Computed values

PET-OMat-S (machine-learned potential) gives MnIrPtAu (space group #47) (remark: not the ground state; without LO-TO splitting) a highest Γ-point phonon frequency of 195 1/cm.

When unstrained MnGaGe (Cu2Sb type, P4/nmm) is measured, the ordered moment is 1.66 μB (for Mn, M(I) site). DFT (LDA) gives MnGaGe (space group #129) (sheared by +0.75% between the [110] and [001] axes) a density of states within about 0.2 eV of the Fermi energy of 0.646 states/eV per atom, a spin polarisation near the Fermi level of -15.95 %, a largest atomic spin magnetic moment of 2.165 μ_B, an energy relative to the unstrained structure of 0.184 meV atom⁻¹ and a shearing stress (τ) of 0.590 GPa.

DFT-r2SCAN gives ordered Hf0.5Ti0.5Au (space group #99) (ε_biax = -1.5% in the (001) plane) a strain perpendicular to the (001) plane of 1.827 %.

DFT-HSE06 gives W3S8O (space group #65) (pressurized to 2 GPa) a calculated bandgap of 0.0 eV.

DFT-HSE06 predicts that Mo3ZrSe8 (space group P-3m1) (remark: doubtful: it includes the strain energy of another functional's geometry) has a ΔHf of -0.6 eV/atom.

DFT-HSE06 gives Mg2CdP2 (space group P3m1) (on the lattice of Mg2ZnP2) a calculated bandgap of 1.6 eV.

AM05 gives CaBi2 (space group #11) (at the lattice parameters of CaSb2) a density of states within about 0.2 eV of the Fermi energy of 0.315 states/eV per atom.

DFT-PBEsol gives Mg6Ga3Si2Ge (space group #5) (ε_biax = -2.4% in the (001) plane) a cell volume per atom of 19 Å³/atom.

r2SCAN+SOC gives TiMoRuPt (space group #47) a ΔHf of -0.4 eV/atom.

DFT-PBEsol gives Ni3WB4 (space group #8) a ΔHf of -0.2 eV/atom.

DFT-PBEsol gives SrMg4S2O3 (space group #8) a one-third of the trace of the high-frequency dielectric tensor of 4.145 and a directionally averaged long-wavelength refractive index of 2.036.

PET-OMat-S (machine-learned potential) predicts that Mn3Pt (space group #221) (ε_biax = +1% in the (110) plane) has a cell volume per atom of 13 Å³/atom.

r2SCAN+D3(BJ) predicts that AsSBr (space group #186) has a calculated direct band gap of 1.775 eV.

DFT-r2SCAN predicts that Ta6O (space group #12) (pressurized to 5 GPa) has a cell volume per atom of 16 Å³/atom.

r2SCAN+SOC gives Ti3VCN (space group Imm2) (remark: doubtful: it includes the strain energy of another functional's geometry) a ΔHf of -1.0 eV/atom.

MACE-MPA-0 (machine-learned potential) gives SrLaZn3In (space group P3m1) a bulk elastic modulus of 36 GPa.

DFT-HSE06 predicts that InGaS2Se (space group #8) (ε_biax = +2.25% in the (001) plane, all other strains zero) has an average nearest-neighbor distance ⟨dNN⟩ of 2.377 Å, a minimum first-shell distance around S of 2.332 Å and a maximum distance from S to its first-shell neighbors of 2.530 Å.

HLE17 predicts that AlGaSb2 (space group P3m1) (3 + 3 superlattice) has a calculated bandgap of 0.4 eV.

DFT (LDA) predicts that Rb2SeSO5 (space group P1) (remark: doubtful) has a conduction-band effective mass of 3.33 m_0.

DFT-PBEsol predicts that V3Mo5 (space group P4/mmm) (at 8 GPa) (remark: doubtful: the average over energy may be far from the value at the Fermi level itself, and can even change the other way) has a density of states within about 0.2 eV of the Fermi energy of 0.545 states/eV per atom.

PET-OMAD-S (machine-learned potential) gives Zr3Ti3Al2Si (space group #189) (remark: without LO-TO splitting) a highest Γ-point phonon frequency of 401 1/cm.

r2SCAN+D3(BJ) gives Cu2TiSnO6 (space group #25) (remark: not the ground state) a net magnetization of 0.2 μB per atom.

DFT-PBEsol gives RhCuAl6 (space group Cmmm) a density of states within about 0.2 eV of the Fermi energy of 0.385 states/eV per atom, a Hill shear modulus of 39.98 GPa, a Young's modulus (Voigt–Reuss–Hill average) of 106.8 GPa, an isotropic Poisson ratio (VRH) of 0.335, a longitudinal wave velocity of the polycrystalline aggregate of 5.915 km/s and a polycrystalline transverse sound velocity of 2.944 km/s.

sX-LDA gives SrMgGa2 (space group #225) a calculated bandgap of 0.0 eV.